Simulation summary

r2SCAN+rVV10 run on yttrium gold telluride Y5AuTe4 in I4/m, #87, (001) surface plane finished: electron work function = 3.24 eV
HSE06 run on sodium zinc tin sulfide Na2ZnSnS4 in I-4, #82 finished: calculated Eg^dir = 3.10 eV [measured: band gap 3.1 eV (tetragonal)]
HSE06 with spin-orbit coupling where it matters, at 300 K run on InSiS3 in P-31m finished: valence-band DOS effective mass md* from HSE06 = 3.71 m_e
r2SCAN+rVV10 run on sodium copper sulfide NaCuS2 in Pnnm, #58 finished: formation energy from the elements = -0.63 eV/atom